Calculated properties

With HSE06+D3(BJ), we obtain for Au2 Bi2 O2 S1 Se1 in P4mm, #99 a calculated band gap of 0.80 eV.
With DD-r2SCANH, we obtain for chalcopyrite ZnSiN2 (+1% biaxial strain parallel to (001), zero out-of-plane strain) a calculated band gap of 5.17 eV.
Calculations on Al1 Hf2 Rh6 Sc3 in Immm, #71 (-1.2% (010) biaxial strain) with GGA-PBEsol yield a calculated band gap of 0.00 eV.
Calculations on O2 Sr1 in Immm, #71 (+1% strain applied along the [100] axis) with HSE06 hybrid DFT yield a calculated band gap of 4.26 eV.
Calculations on Al1 In1 O7 Si2 in C2, #5 with HSE03 yield a calculated band gap of 5.14 eV.
Calculations on Co1 Ni2 Pd1 in R3m, #160 (+2.4% (0001) biaxial strain) with DFT-LDA yield a calculated band gap of 0.00 eV.
Calculations on F6 Na2 Sn1 in P-31m, #162 (fixed Na2TiF6 cell) with HSE06 hybrid DFT yield a calculated band gap of 7.91 eV.
Calculations on HfAuAl in F-43m with HSE12s yield a calculated band gap of 0.80 eV.